Calculated properties

Task: estimate the HSE06 result for the (110) indium antimonide surface (14.1 Å film).
Answer: electron affinity (EA) 3.93 eV
In experiments on the (110) surface of InSb (F-43m), the electron affinity is 4.59 eV (single crystal, (110) face, photoelectric threshold minus gap).

Task: estimate the r2SCAN result for a neutral O vacancy (site 2 of 4) in ZrSiO4 (Imm2) (36-atom cell, from the pure elements) (remark: doubtful: it includes the strain energy of another functional's geometry).
Answer: defect formation energy 5.68 eV

Q: What does LDA give for PbSiGe₂ (No. 8)?
A: The calculated band gap E_g is 0.00 eV.

Task: estimate the PBE+rVV10L result for the (112̄0) indium nitride surface (7.1 Å film).
Answer: ionisation energy 5.39 eV

Q: What does PET-OMAD-S (machine-learned potential) give for the (100) surface of SrPd2Ge2 (I4/mmm) (4.4 Å film)?
A: The surface energy per unit area is 0.89 J m⁻².

Task: estimate the PBEsol result for the (001) Ta₃GeSi₅ surface (No. 5) (6.6 Å film) (remark: doubtful: it includes the strain energy of another functional's geometry).
Answer: surface energy per unit area 2.62 J m⁻²

Q: What does PBEsol give for a sheet of HfSnPt2S8?
A: The mixing energy relative to isostructural HfPtS₄ and SnPtS₄ sheets is 21.97 meV per atom.

Q: What does RPBE give for nickel subsulfide (No. 155) (remark: doubtful: it includes the strain energy of another functional's geometry)?
A: The formation energy per atom is -0.29 eV/atom.
In the lab, Ni3S2 (R32) shows a formation enthalpy of -216.3 kJ/mol, or -0.4484 eV/atom (heazlewoodite, 298.15 K).